## In-Ga-Zn oxide (amorphous, 4:2:3 metal atomic ratio), Zn atom (bonded to 4 O; 2.39 Å from the defect) at interstitial H (charge -1; as a hydroxyl; nearest metals Zn at 2.4 Å, Ga at 2.5 Å, Zn at 3.0 Å, In at 3.2 Å and Ga at 3.3 Å)
r²SCAN results
remark: not checked against measurements; a learned potential made the glass; it may ionize in a larger cell; metals trap two of the electrons, and in HSE06 such forms are almost never as stable as charge +1; includes a lasting rearrangement of the glass; without the cell's charged background, about 0.2 eV higher per unit of positive charge; with the core hole its sign may differ
initial-state Zn 1s binding-energy shift (relative to its element's mean in the defect-free film): -0.08 eV
initial-state Zn 1s binding-energy shift (relative to the same atom without the defect): 0.20 eV

## gas-phase reaction Al(CH3CH(CH2)CH3)2(acac) → Al(CH3CH(CH2)CH3)(acac)(CH3) + CH3CHCH2, acac: acetylacetonate
PBE0-D3(BJ) results
remark: the same calculation in ωB97M-V missed its lab check on main-group barriers
activation enthalpy at 298 K (one step): 238.5 kJ/mol
activation entropy at 298 K and 1 bar (one step): 4 J/(mol K)

## gas-phase reaction SiCl(CH3)3 → C2H6 + SiClCH3
ωB97M-V//PBE0-D3(BJ) results
remark: not checked against measurements
reaction enthalpy at 298 K: 245.0 kJ/mol

## aqueous cleavage of the Si-Si bond of Si(SiH3)(CH3)(OH)-SiH3 (a cluster model of silicon with carbon) by water, pure water, 3 explicit water molecules added, direct adduct-free alternative to the lowest pathway identified
ωB97M-V/SMD//B3LYP-D4 results
remark: this method missed its lab check
Gibbs energy barrier at 25 °C (largest rise from the reactants or any minimum reached first): 107.0 kJ/mol

## bare W(110), reaction Hf(OtBu)4 → C16H35HfO4* + H* (by C-H scission; Hf(OtBu)4 = tetrakis(tert-butoxo)hafnium) at a full inhibitor layer of acetylacetone (enol) (bound by Hacac → C5H7O2* + ½ H2; 2.7 per nm²), 1.48 nm² cell
optB88-vdW//r2SCAN+rVV10 results
remark: not checked against measurements
transition-state energy (relative to the separated reactants): 1.73 eV
activation barrier (from the adsorbed state): 2.85 eV
shift of the transition-state energy by the inhibitor (inhibited less uninhibited surface, each at its best site): 4.08 eV
reaction energy (from the separated reactants to the adsorbed products): 1.52 eV

## adsorbed I atom on the Si-terminated PtSi(011) surface (axes b < a < c)
RPBE//rev-vdW-DF2 results
remark: the same calculation in rev-vdW-DF2 missed its lab check on binding energies
harmonic free energy of adsorption at 10 Pa (200 °C): -1.32 eV
harmonic free energy of adsorption at 10 Pa (300 °C): -1.12 eV
harmonic free energy of adsorption at 10 Pa (400 °C): -0.91 eV

## gaseous SbOF3, name: trifluorooxoantimony
ωB97M-V without VV10//ωB97X-D3(BJ) results
remark: not checked against measurements
mean static electronic polarizability: 5.93 Å³

## In-Ga-Zn oxide (amorphous, 4:1:1 metal atomic ratio), In atom (bonded to 6 O; 2.90 Å from the defect) at an O vacancy holding one H (charge -1; as H on metal; the missing O was bonded to 2 In and 1 Ga; nearest metals In at 1.7 Å, In at 1.8 Å, In at 2.1 Å, In at 3.0 Å and In at 3.6 Å)
LAK on r2SCAN geometries results
remark: such values missed their lab check, which had only other elements; a learned potential made the glass; it may ionize in a larger cell; metals trap two of the electrons, and in HSE06 such forms are almost never as stable as charge +1; the sign means little, as η is near 1
quadrupole coupling C_Q of ¹¹⁵In: 136 MHz

## the reaction cyclo[C(CH2CH3)CH2CH2CH2CH]* → cyclo[C(CH2CH3)CH2CH2CHCH]* + H* on Rh(211)
r2SCAN+rVV10//rev-vdW-DF2 results
remark: the same calculation in rev-vdW-DF2 missed its lab check; the slab's lower magnetic state isn't used
activation barrier from the adsorbed reactant: 0.30 eV
energy of the transition state relative to the gas-phase reactant: -2.09 eV

## wurtzite GaN containing 8.33 at.% lutetium relative to total cations, (0001) film, εxx = εyy = +3%, single SQS cell (Ga44Lu4N48)
r2SCAN+rVV10 results
density: 6.312 g/cm³
effective polar phonon frequency (perpendicular to c): 499 cm-1
effective polar phonon frequency (along c): 476 cm-1

## carborundum (P63mc), (3,1) single Shockley-type stacking fault on (0001), 4H polytype, Zhdanov notation read towards the Si face, free-hole concentration p = 2×10²⁰ cm⁻³
r²SCAN results
expansion normal to the fault: 0.001 Å

## rutile SnO2 (P42/mnm), vacancy of O, charge +1, spin 1/2, about C2v symmetry, nucleus: Sn with 5 O at 2.01 to 2.06 Å, with the most spin, mean of 2 alike
r2SCAN on HSE06 geometries results
remark: the isotropic part lacks core polarization
isotropic ¹¹⁹Sn hyperfine coupling a: -2701 MHz
axial ¹¹⁹Sn hyperfine coupling b (A∥ = a + 2b): -66.1 MHz

## breakdown of Al(C2H5)2Cl already adsorbed on Al/Sc-terminated Al3Sc(111) into Al(C2H5)Cl* and C2H5*
r2SCAN+rVV10//rev-vdW-DF2 results
remark: this method puts whole depositions too far uphill
reaction energy (each species adsorbed separately): -0.21 eV

## CH3C(O)CHCCH2 adsorbed on Al/Ir-terminated IrAl(110)
detailed balance with unit sticking on optB88-vdW//rev-vdW-DF2 results
remark: the same calculation in rev-vdW-DF2 missed its lab check on binding energies
log10 of the desorption rate constant in s⁻¹ (200 °C): -8.8
log10 of the desorption rate constant in s⁻¹ (300 °C): -3.9
log10 of the desorption rate constant in s⁻¹ (400 °C): -0.4

## amorphous InZnO_x (In/Zn = 1/3), O atom (bonded to 4 Zn; 2.89 Å from the defect) at an O vacancy holding one H (charge +1; as H on metal; the missing O was bonded to 1 In and 3 Zn; nearest metals In at 1.9 Å, Zn at 2.0 Å, Zn at 2.0 Å, Zn at 2.3 Å and Zn at 3.4 Å)
r²SCAN results
remark: not checked against measurements; a learned potential made the glass; includes a lasting rearrangement of the glass; without the cell's charged background, about 0.2 eV higher per unit of positive charge; with the core hole its sign may differ
initial-state O 1s binding-energy shift (relative to its element's mean in the defect-free film): 0.29 eV
initial-state O 1s binding-energy shift (relative to the same atom without the defect): 0.30 eV

## a-SiOₓ (x = 1.75, Si40O70 model), reaction Si-O + NH3 → Si-NH2 + H-O of one molecule with one Si-O bond, one bond chosen for product stability, 1.63 Å long, coordination 4 O at the attacked Si and 2 Si at the leaving O, angle at that O 139°
r2SCAN on r2SCAN+rVV10 geometries results
remark: not checked against measurements; the glass is a bond-switching model
energy of the molecule beside the bond before it reacts (relative to the free gas and the empty glass): -0.19 eV